Computed values

Formula & Space group & Case & Theory & Remark & Result \\
\hline
monoclinic HfO2 & P21/c & interstitial H next to interstitial N, net spin 1 μB at charge -1 and 0 μB at charge -2, in a metastable form at charge -2 & r²SCAN & one charge is never the lowest (negative U); the same atoms are lower as another defect; the host also self-traps holes; from an extrapolated curve; such barriers missed their lab check, and real ones can be far lower & classical capture barrier from the configuration-coordinate curves (hole capture at charge -2) 0.13 eV \\
baddeleyite (zirconia) & - & Hg on the Zr site, total magnetic moment 0 μB for q = +2 and 1 μB for q = +1 & r²SCAN & from an extrapolated curve; such barriers missed their lab check, and real ones can be far lower & classical capture barrier from the configuration-coordinate curves (electron capture at charge +2) 2.29 eV \\
InGaZnO4 & P2/m & Se on O's site, with its cations ordered, on the O site with 1 Ga + 3 In neighbours at a mean 2.15 Å, net spin 1 μB at charge +1 and 0 μB at charge 0, in a metastable form at charge +1 & HISS & one charge is never the lowest (negative U); such barriers missed their lab check, and real ones can be far lower & classical capture barrier from the configuration-coordinate curves (electron capture at charge +1) 0.54 eV; Marcus capture barrier (electron capture at charge +1) 0.88 eV; Marcus capture barrier (hole capture at charge 0) 0.02 eV \\
HfZrO4 & Pc & vacancy of Zr, net spin 1 μB at charge -3 and 0 μB at charge -4, in a metastable form at charge -4 & HISS & one charge is never the lowest (negative U); such barriers missed their lab check, and real ones can be far lower & classical capture barrier from the configuration-coordinate curves (electron capture at charge -3) 0.85 eV; Marcus capture barrier (electron capture at charge -3) 0.76 eV \\
4H-silicon carbide & - & native C interstitial, spin magnetic moments of 2 and 1 μB in charge states 0 and -1, respectively, metastable in charge state 0 & r²SCAN & such barriers missed their lab check, and real ones can be far lower & classical capture barrier from the configuration-coordinate curves (electron capture at charge 0) 0.04 eV; Marcus capture barrier (electron capture at charge 0) 0.04 eV; classical capture barrier from the configuration-coordinate curves (hole capture at charge -1) 1.01 eV; Marcus capture barrier (hole capture at charge -1) 0.44 eV \\
wurtzite GaN & P63mc & Co on Ga's site, net spin 4 μB at charge 0 and 3 μB at charge -1 & HISS & from an extrapolated curve; such barriers missed their lab check, and real ones can be far lower & classical capture barrier from the configuration-coordinate curves (hole capture at charge -1) 0.37 eV \\
β-gallium oxide & C2/m, #12 & Mg on the Ga site, 6-coordinate Ga site, mean Ga–O bond length 2.00 Å, spin-only moments 2 μB (charge +1) and 1 μB (charge 0), charge 0 in a higher-lying local minimum & HISS & the carrier changes its orbital on the way; from an extrapolated curve; such barriers missed their lab check, and real ones can be far lower & classical capture barrier from the configuration-coordinate curves (electron capture at charge +1) 1.26 eV \\
hexagonal lanthanum oxide & P$\bar{3}$m1, #164 & La-site vacancy, spin magnetic moments of 1 and 0 μB in charge states 0 and -1, respectively, metastable in charge state -1 & HISS & the same atoms are lower as another defect; the host also self-traps holes; from an extrapolated curve; such barriers missed their lab check, and real ones can be far lower & classical capture barrier from the configuration-coordinate curves (hole capture at charge -1) 0.00 eV \\